DFT results

Crystal  Space group  System  Method  Remark  Result
AlRu  No. 221  substrate-free layer, 1.04 nm thick, parallel to the (100) plane, thickness 7 atomic layers, two Al-terminated surfaces, T = 300 K, I ∥ [010]  PBEsol + non-self-consistent spin-orbit coupling on rescaled r2SCAN geometries  not checked against measurements  ballistic-limit G/W (chemical potential shift Δμ = -0.2 eV) 14.6 G₀/nm; ballistic-limit G/W (chemical potential shift Δμ = -0.1 eV) 13.3 G₀/nm; ballistic-limit G/W (chemical potential shift Δμ = +0.1 eV) 8.98 G₀/nm; ballistic-limit G/W (chemical potential shift Δμ = +0.2 eV) 8.44 G₀/nm
MoP  No. 187  substrate-free layer, 3.08 nm thick, parallel to the (101̄0) plane, P-terminated upper face, dissimilar lower face, 22 atomic layers, I ∥ [12̄10] at 300 K  r2SCAN meta-GGA  not checked against measurements  ballistic-limit G/W (chemical potential shift Δμ = -0.2 eV) 23.2 G₀/nm; ballistic-limit G/W (chemical potential shift Δμ = -0.1 eV) 21.6 G₀/nm; ballistic-limit G/W (chemical potential shift Δμ = +0.1 eV) 21.3 G₀/nm; ballistic-limit G/W (chemical potential shift Δμ = +0.2 eV) 21.4 G₀/nm
Ru  No. 194  substrate-free layer, 0.21 nm thick, parallel to the (0001) plane, 1 ML, T = 300 K, I ∥ [112̄0]  r2SCAN meta-GGA  not checked against measurements; magnetic here, unlike the bulk, perhaps spuriously  ballistic-limit G/W (chemical potential shift Δμ = -0.2 eV) 8.04 G₀/nm; ballistic-limit G/W (chemical potential shift Δμ = -0.1 eV) 8.13 G₀/nm; ballistic-limit G/W (chemical potential shift Δμ = +0.1 eV) 8.24 G₀/nm; ballistic-limit G/W (chemical potential shift Δμ = +0.2 eV) 8.27 G₀/nm
NiAl  Pm-3m  free-standing 1.21 nm thick (110) film, 6 atomic layers, with 8.6 Cl atoms/nm² adsorbed in an ordered layer on the top face, 300 K, current along [1-10]  r2SCAN meta-GGA  not checked against measurements; the adsorbed atoms are so close that they probably repel and overlap  ballistic conductance per unit width 10.5 G₀/nm; ballistic conductance per unit cross-sectional area 0.669 ×10¹⁵ S/m²; Sharvin conductance per unit area relative to the bulk value 0.651; fraction of bulk conductivity at the same constant scattering time 0.480; fraction of the adsorbate-free film's ballistic conductance along the same lattice direction 0.765
PTa  No. 109  substrate-free layer, 1.74 nm thick, parallel to the (112) plane, Ta-terminated upper face, dissimilar lower face, 16 atomic layers, I ∥ [11̄0] at 300 K  PBEsol + non-self-consistent spin-orbit coupling on rescaled r2SCAN geometries  not checked against measurements; functionals differ widely on its moments  ballistic conductance per unit width 3.53 G₀/nm; ballistic conductance per unit cross-sectional area 0.158 ×10¹⁵ S/m²; Sharvin conductance per unit area relative to the bulk value 4.14; fraction of bulk conductivity at the same constant scattering time 1.87
CoSi₂  No. 225  substrate-free layer, 1.24 nm thick, parallel to the (100) plane, 9-atomic-layer slab, Si termination on both surfaces, ordered H overlayer adsorbed on the upper one at a coverage of 7.1 atoms/nm², 300 K, current ∥ [001]  RPBE on rescaled r2SCAN geometries  not checked against measurements  ballistic-limit G/W (chemical potential shift Δμ = -0.2 eV) 12.2 G₀/nm; ballistic-limit G/W (chemical potential shift Δμ = -0.1 eV) 12.1 G₀/nm; ballistic-limit G/W (chemical potential shift Δμ = +0.1 eV) 11.3 G₀/nm; ballistic-limit G/W (chemical potential shift Δμ = +0.2 eV) 10.5 G₀/nm
NiSi  No. 62  substrate-free layer, 0.77 nm thick, parallel to the (100) plane, atomic layers: 12, termination: Si on Ni (both surfaces), as-cut outer layer spacing: 0.87 Å, adsorbate: Cl (ordered, top surface), coverage: 5.4 atoms/nm², temperature: 300 K, current direction: [010]  RPBE on rescaled r2SCAN geometries  not checked against measurements  ballistic conductance per unit width 5.59 G₀/nm; ballistic conductance per unit cross-sectional area 0.556 ×10¹⁵ S/m²; Sharvin conductance per unit area relative to the bulk value 0.987; fraction of bulk conductivity at the same constant scattering time 0.593; fraction of the adsorbate-free film's ballistic conductance along the same lattice direction 0.888
AlIr  No. 221  substrate-free layer, 1.95 nm thick, parallel to the (100) plane, thickness 13 atomic layers, two Al-terminated surfaces, T = 300 K, I ∥ [011]  RPBE on rescaled r2SCAN geometries  not checked against measurements; the relaxation wasn't fully converged  ballistic conductance per unit width 9.92 G₀/nm; ballistic conductance per unit cross-sectional area 0.390 ×10¹⁵ S/m²; Sharvin conductance per unit area relative to the bulk value 1.21; fraction of bulk conductivity at the same constant scattering time 0.993; G↑/(G↑ + G↓) in the ballistic limit (↑ = majority spin) 59 %